amorphous In-Ga-Zn-O (In:Ga:Zn = 10:1:1), In atom (bonded to 5 O; to 6 O without the defect; 2.34 Å from the defect) at an O vacancy holding two H (charge +2; as one H on metal and a hydroxyl; the missing O was bonded to 4 In; nearest metals In at 2.1 Å, In at 2.2 Å, In at 2.3 Å, In at 2.3 Å and In at 3.4 Å) by LAK on r2SCAN geometries (remark: such values missed their lab check, which had only other elements; a learned potential made the glass) -> C_Q (e²qQ/h) of ¹¹⁵In 269 MHz
P-doped amorphous SiO2 (PSG) with eight Si atoms for every P atom (simulation cell Si32P4O74), reaction P-O + H2 → P-H + H-O of one molecule with one P-O bond, one reaction site chosen for a low transition state: 1.55 Å bond, attacked P 4-fold coordinated by O, leaving O linked to 1 P and 1 Si at 147° from the bond by r2SCAN+rVV10 (remark: the glass is a bond-switching model; the highest of 2 saddles; the H passes by way of another atom; a higher saddle may lie on the way) -> zero-point vibrational energy (ZPVE) correction to the saddle-point energy relative to the free molecule and the gas-free glass 0.11 eV
a-Si3N4 surface bearing 4.3 NH2 groups and 4.3 NH groups per nm², reaction [C2F3O2]* + MoCl5 → Cl* + [C2F3O2]MoCl4 at a full inhibitor layer of CF3COOH (bound by CF3COOH + NH2* → C2O2F3* + NH3; 3.4 per nm²), less one molecule per cell,, surface cell area 1.16 nm², p = 10 Pa by transition-state theory on HSE06-D3(BJ)//r2SCAN+rVV10 (remark: not checked against measurements; its edge-sharing tetrahedra may be unusually reactive; one patch of a glass that a learned potential made; the slab has a lower form; with estimated vibrations) -> log10 of the net turnover frequency in s⁻¹ at 250 °C, neglecting competing reactions -15.7, log10 of the net turnover frequency in s⁻¹ at 400 °C, neglecting competing reactions -12.5, log10 of the net turnover frequency in s⁻¹ at 550 °C, neglecting competing reactions -10.3
adsorbate-free Co(0001) surface, ordered monolayer of the phosphonic acid C4H11O3P (R-PO(OH)2 → RPO3* + H2, R = butyl), 3.81 molecules/nm², 1 per cell by BEEF-vdW on rev-vdW-DF2 geometries (remark: not checked against measurements; uncertain by about 0.2 μB) -> change in slab spin moment due to the molecular overlayer (ferromagnetic state) 0.3 μB per molecule
the gas-phase dissociative ionization e⁻ + CoO → Co + O⁺ + 2 e⁻ by B2GP-PLYP-D3(BJ)//ωB97X-D3(BJ) (remark: not checked against measurements; the double hybrid and the other functionals disagree; spin-contaminated) -> E_th (thermochemical, 0 K) 17.01 eV
the aqueous cleavage of the Si-O bond of Si(OCH2CH3)3-OCH2CH3 by water, 3 further explicit waters, in pure water, associative path by B3LYP-D4/C-PCM (remark: this method missed its lab check) -> free energy difference at 25 °C between the two points that fix the ωB97M-V barrier (upper minus lower) 110.9 kJ mol⁻¹
diamond cubic Si (Fd-3m, no. 227), Nb at a substitutional site (Nb_Si), charge -1, spin 1, about Td symmetry, nucleus: Si with 3 Si at 2.34 Å and 1 Nb at 2.50 Å, 2.5 Å from the atom with the most spin, mean of 4 alike by DD-PBE0 on HSE06 geometries -> N↑ − N↓ in the atom's Voronoi cell 0.050 electrons
SiH3 adsorbed on bare cubic TaN(100), distorted, coverage 0.65 per nm², intact by vdW-DF2 (remark: the same calculation in r2SCAN+rVV10 missed its lab check; the thin slab distorts; the surface is metastable, as it has a lower form; at best metastable, as a reacted form is lower in r2SCAN+rVV10) -> binding energy to the surface (negative if bound) -2.45 eV
a-In-Zn-O (cation ratio In:Zn = 1:3), Zn atom (bonded to 4 O at 1.92 to 2.03 Å), defect-free, melt-quenched sample 4 by LAK on r2SCAN geometries (remark: such values missed their lab check; a learned potential made the glass) -> ⁶⁷Zn NQCC (C_Q) -14.2 MHz
O at the (10-11)[1-210] symmetric tilt grain boundary in hcp Ru, one solute atom per 0.66 nm² by RPBE (remark: the same calculation in r2SCAN missed its lab check) -> minimum segregation energy over all sites, relative to an interstitial site in bulk Ru (negative if bound) -0.77 eV
amorphous InGaZnO4 (a-InGaZnO4), O atom (bonded to 3 In and 1 Zn; 3.43 Å from the defect) at an O vacancy (charge 0; the missing O was bonded to 1 In and 3 Zn; nearest metals In at 1.5 Å, Zn at 2.0 Å, Zn at 2.1 Å, Zn at 2.2 Å and Ga at 3.9 Å) by r²SCAN (remark: not checked against measurements; a learned potential made the glass; with the core hole its sign may differ) -> O 1s BE shift (initial state only) vs. mean O BE of the defect-free film 0.40 eV, initial-state oxygen 1s core-electron binding energy minus that of the same atom without the defect 0.11 eV
K6ZnBi5 (Pmmn), r2SCAN structure, axes a < c < b by r2SCAN with spin–orbit coupling + Boltzmann transport with a constant mean free path (remark: not checked against measurements; without dispersion, so weakly bound layers or chains may lie too far apart; its Fermi surface is small, so slight doping could change this greatly) -> three-axis-averaged transverse orbital Δρ/ρ(0) at Bℓ = 100 T nm (ℓ the mean free path) 2.4 %, three-axis-averaged transverse orbital Δρ/ρ(0) at Bℓ = 1000 T nm (ℓ the mean free path) 140 %, longitudinal orbital magnetoresistance Δρ/ρ at Bℓ = 100 T nm, averaged over three axes 0.71 %, longitudinal orbital magnetoresistance Δρ/ρ at Bℓ = 1000 T nm, averaged over three axes 14 %
loss of one H atom from adsorbed SiHCl to the surface, forming SiCl* and H*, on Si-terminated NbSi2(10-12) by RPBE//rev-vdW-DF2 (remark: not checked against measurements) -> reaction energy at infinite separation of the adsorbed species -0.32 eV
Rh thermal ALD on Rh(111) with RhCl3 as the precursor and B2H6 as the co-reactant, doses: 10 Pa for 2 s then 100 Pa for 10 s, with 5 s purges by a mean-field microkinetic model on r2SCAN+rVV10//rev-vdW-DF2 (worse than guessing on published processes) (remark: this model missed its lab check; saturation is unsure, as dense layers rebuild the surface; the slab's lower magnetic state isn't used) -> lower bound of the atomic layer deposition temperature window, scanned over 50–400 °C 225 °C, atomic layer deposition window, upper temperature (scanned 50–400 °C) 400 °C
the Σ19 (32-50) twin boundary in WC-type WC by r²SCAN (remark: not checked against measurements) -> ideal fracture energy referenced to plain, relaxed crystal surfaces 4.51 J/m², bulk cleavage energy on the grain boundary planes 8.20 J/m²
single gas-phase pair of neutral Be and Bi atoms, energetically most favorable electronic state identified by scalar-relativistic r2SCAN -> energy of the HOMO with the atoms 0.15 Å apart -2.28 eV, energy of the HOMO with the atoms 0.2 Å apart -2.30 eV, energy of the HOMO with the atoms 0.25 Å apart -2.34 eV, energy of the HOMO with the atoms 0.3 Å apart -2.47 eV, energy of the HOMO with the atoms 0.35 Å apart -2.74 eV, energy of the HOMO with the atoms 0.4 Å apart -2.89 eV
e + GaHF → F + GaH+ + 2e (dissociative ionization, gas phase) by ωB97M-V//ωB97X-D3(BJ) (remark: not checked against measurements) -> E_th (thermochemical, 0 K) 12.40 eV
adsorbate-free Mo(110) surface, ordered monolayer of the carboxylic acid C3H6O2 (R-COOH → RCOO* + ½ H2, R = ethyl), 4.77 molecules/nm², 1 per cell by BEEF-vdW on rev-vdW-DF2 geometries (remark: not checked against measurements; a carboxylate has bent over, and binds through its carbon too) -> ΔE_rxn per molecule (vs uncoated surface + gas, negative if favourable) -1.77 eV
gaseous GaH(PH3), name: hydrido(phosphine)gallium by ωB97M-V without VV10//ωB97X-D3(BJ) -> dipole moment 2.15 D
zinc-blende GeSi, Sb incorporated on the Ge sublattice (Sb_Ge), ordered model, q = +1 by GGA-PBEsol -> Sb–Si interatomic distance (4 closest Si neighbours) 2.57 Å, radial force constant k_r between Sb and each of its 4 nearest Si neighbours 6.8 eV/Å²
NiCl2(10-14) plus one NiCl2 unit, reaction Ni(CO)* + CO(g) → Ni(CO)2* at the added Ni atom (originally bonded to 4 Cl), 1.44 nm² slab cell by r2SCAN+rVV10 (remark: not checked against measurements; another spin state is close in energy) -> reaction energy for uptake of the ligand -0.82 eV
polar orthorhombic (Pca21) ZrO2 with In on 6.25% of the cation sites and Ta on 6.25% of the cation sites, stress-free, one quasi-random Zr28In2Ta2O64 cell, uniform polarization reversal through the tetragonal structure by LDA (remark: not checked against measurements) -> polarization reversal barrier 40.0 meV per formula unit, ΔE(reversed − initial), same dopant site occupancy -1.3 meV per formula unit, spontaneous polarization P_s (half the switched charge along c) 56.2 μC/cm²
interstitial N at the Σ7 (321)[-111] symmetric tilt grain boundary in CsCl-type NiAl, A = 0.92 nm² per solute by GGA-PBEsol (remark: not checked against measurements) -> Rice-Wang ΔW_sep per solute, most favorable free-surface site on either side of the fracture (< 0 embrittling) -0.56 eV
C (Fd-3m, no. 227), S at a substitutional site (S_C), charge 0, atom: C with 3 C at 1.51 to 1.55 Å and 1 S at 1.74 Å, 1.7 Å from the defect by HSE06 ΔSCF on r2SCAN geometries (remark: such values missed their lab check) -> C 1s core-level shift relative to the perfect crystal 0.32 eV
gas-phase reaction Al(N(CH3)2)2(acac) → Al(CH3C(O)CHC(CH2)O)(N(CH3)2) + HN(CH3)2, acac: acetylacetonate by PBE0-D3(BJ) -> imaginary frequency of the transition state (magnitude) 1336 1/cm, breaking C-H bond distance at the TS 1.365 Å, breaking Al-N bond distance at the TS 1.904 Å, N-H bond length in the transition state (forming bond) 1.454 Å
TaCl5* + AlH3* -> AlH3Cl* + TaCl4* on Al-terminated Al3Ta (110) by optB88-vdW//rev-vdW-DF2 (remark: this method puts whole depositions too far uphill; the program warned about an electronic state) -> reaction energy at infinite separation of the adsorbed species -0.86 eV
α-quartz SiO2 (P3221), C on O's site next to Ge on Si's site, charge -1, C1 symmetry, local vibrational mode: the only one, an asymmetric Si-C-Ge stretch, in a phonon gap by HSE06 at r2SCAN's lattice (remark: its lab check passed, but had no case like this) -> ν_harm 1043 1/cm
Br in place of one Si atom 5.3 Å below the Si-terminated ZrSi2(021) surface, axes c < a < b by rev-vdW-DF2 (remark: this method missed its lab check on pure metals) -> reaction energy for substituting Br for Si, consuming HBr(g) and yielding ½ H2(g) and Si(s) 1.62 eV
amorphous Al2O3 with 7.2 OH per nm², reaction O-H* + MoO2Cl2 → O-MoO2Cl* + HCl at a full inhibitor layer of CF3C2H4SH (bound by CF3C2H4SH + OH* → C3H4SF3* + H2O; 2.7 per nm²), less one molecule per cell,, 1.11 nm² cell, gas at 10 Pa by transition-state theory on rev-vdW-DF2//r2SCAN+rVV10 (remark: not checked against measurements; from a constrained structure, not a true saddle; one patch of a glass that a learned potential made; the slab has a lower form; with estimated vibrations) -> log10 of the first-order rate constant for reaction of the adsorbed species, in s⁻¹, at 400 °C 3.9
Cu (Fm-3m, no. 225), cleavage through a sheet of Nb on Cu sites in the (111) plane, 1 Nb per 4 primitive in-plane unit cells (planar density 4.52 × 10¹⁴ cm⁻²), electrically neutral cell, fracture plane between layers initially 2.06 Å apart by RPBE on rescaled r2SCAN geometries (remark: not checked against measurements) -> change in rigid work of separation per Nb atom relative to the pure crystal 0.20 eV, ideal cleavage strength (rigid separation, estimated at the opening where the r2SCAN stress peaks) 18.1 GPa, relative change in cohesive strength vs. the pure crystal (estimated at the r2SCAN peak-stress separation) 4.5 %
silicon-substituted tetragonal HfO2 (P42/nmc) with a cation doping level of 12.5% and sequential dopant filling of adjacent cation layers parallel to (100) of the ferroelectric phase, Hf28Si4O64 cell at its equilibrium lattice parameters by HSE06 on r2SCAN+rVV10 geometries (remark: not checked against measurements; the tetragonal cell is distorted, and is tetragonal only on average) -> calculated VBM–CBM gap (counting any defect levels) 6.07 eV
Ge1 Ir1 (Pnma, no. 62), structure optimized with r2SCAN, axes chosen so that c > a > b by LAK + Boltzmann transport with a constant mean free path (remark: not checked against measurements) -> three-axis-averaged transverse orbital Δρ/ρ(0) at Bℓ = 100 T nm (ℓ the mean free path) 1.1 %, three-axis-averaged transverse orbital Δρ/ρ(0) at Bℓ = 1000 T nm (ℓ the mean free path) 29 %, longitudinal orbital magnetoresistance Δρ/ρ at Bℓ = 100 T nm, averaged over three axes 0.63 %, longitudinal orbital magnetoresistance Δρ/ρ at Bℓ = 1000 T nm, averaged over three axes 16 %